First-principles data

Crystal, Symmetry, Case, Functional, Result
half-Heusler LaPdBi, -, temperature: 300, hybrid DFT (HSE06), "BTE-calculated κ_latt in the direction of easiest heat flow at 300 K (DFT-HSE06) 3.44 W/m·K; mean lattice contribution to the thermal conductivity at 300 K with all elements monoisotopic (Boltzmann equation, HSE06) 3.48 W/m·K; 4-phonon scattering normalised by total scattering for heat-transporting modes at 300 K (phonon Boltzmann equation, HSE06 hybrid DFT) 14.0 %; Λ_50 at 300 K (phonon BTE, HSE06) 20.1 nm; HSE06 lattice thermal conductivity in the a direction at 300 K from the phonon BTE 3.44 W/m·K; HSE06 phonon thermal conductivity in the b direction at 300 K from Boltzmann transport theory 3.44 W/m·K"
Hf6PtSb2, No. 189, -, "the Boltzmann equation for a metal (r2SCAN, scaled by Ziman's formula, with PBEsol's spin-orbit correction)", "r2SCAN Ziman electron-phonon resistivity at 77 K, SOC-corrected where applicable 8.50 micro-ohm cm"